{"compound": "Ti4InN", "space_group": "P21/m", "method": "r2SCAN+rVV10+SOC", "average DOS within approximately ±0.4 eV of the Fermi level [states/eV per atom]": 0.832}
{"compound": "Zr3Ti5Si8", "space_group": "Pm", "system": "Ag substituting for Ti (site 5 of 5), 10% Ag-doped", "method": "v2-sregTM", "average DOS within approximately ±0.4 eV of the Fermi level [states/eV per atom]": 0.438}
{"compound": "HfTi7C2N2", "space_group": "Pmm2", "method": "optB88-vdW", "average DOS within approximately ±0.4 eV of the Fermi level [states/eV per atom]": 0.610}
{"compound": "Rh", "space_group": "Fm-3m", "method": "vdW-DF", "average DOS within approximately ±0.4 eV of the Fermi level [states/eV per atom]": 1.423}
{"compound": "Sc26CdN27", "space_group": "Fm-3m", "method": "HSE", "average DOS within approximately ±0.4 eV of the Fermi level [states/eV per atom]": 0.119}
{"compound": "6R-tantalum diselenide", "system": "Y substituting for Ta (site 1 of 2), sublattice concentration 1/8", "method": "r2SCAN+SOC", "remark": "doubtful: the cells may differ in a second way, such as a distortion that only some of them made, so their differences needn't come from the stated change", "average DOS within approximately ±0.4 eV of the Fermi level [states/eV per atom]": 0.418}
{"compound": "rock-salt indium phosphide", "method": "r2SCAN+SOC", "average DOS within approximately ±0.4 eV of the Fermi level [states/eV per atom]": 0.452}
{"compound": "NbGeAs", "space_group": "P4/nmm", "method": "GGA-PBEsol", "average DOS within approximately ±0.4 eV of the Fermi level [states/eV per atom]": 0.279}
{"compound": "MgAg6Bi", "space_group": "P-6m2", "method": "vdW-DF-cx", "average DOS within approximately ±0.4 eV of the Fermi level [states/eV per atom]": 0.335}
{"compound": "LaY5As6", "space_group": "C2/m", "system": "neutral La antisite on the Y site (site 3 of 3), 36 atoms per supercell", "method": "HISS", "average DOS within approximately ±0.4 eV of the Fermi level [states/eV per atom]": 0.041}
{"compound": "Sc3HfCu2", "space_group": "P4/mmm", "system": "neutral Sc antisite on the Hf site, 24 atoms per supercell", "method": "DFT-LDA", "average DOS within approximately ±0.4 eV of the Fermi level [states/eV per atom]": 1.068}
{"compound": "Ni2Si3", "space_group": "P63/mmc", "method": "GGA-PBEsol", "average DOS within approximately ±0.4 eV of the Fermi level [states/eV per atom]": 0.277}
{"compound": "AuO", "space_group": "C2/c", "method": "SOGGA11", "average DOS within approximately ±0.4 eV of the Fermi level [states/eV per atom]": 0.226}
{"compound": "CaF2-type platinum dialuminide", "system": "vanadium substituting for Pt, sublattice concentration 1/8", "method": "TM", "average DOS within approximately ±0.4 eV of the Fermi level [states/eV per atom]": 0.493, "near-E_F spin polarization [%]": -3.13, "net spin magnetic moment per cell [Bohr magnetons]": 1.349, "highest spin moment of any atom [Bohr magnetons]": 0.970}
{"compound": "Ti4TaAl5", "space_group": "P2/m", "system": "neutral Ta antisite on the Ti site (next to 8 Al and 4 Ti), 30 atoms per supercell", "method": "r²SCAN", "average DOS within approximately ±0.4 eV of the Fermi level [states/eV per atom]": 0.676}
{"compound": "TiHfTaSe6", "space_group": "P1", "system": "neutral Se vacancy (next to 2 Hf and 1 Ta), 36-atom cell", "method": "r2SCAN+D3(BJ)", "average DOS within approximately ±0.4 eV of the Fermi level [states/eV per atom]": 0.411}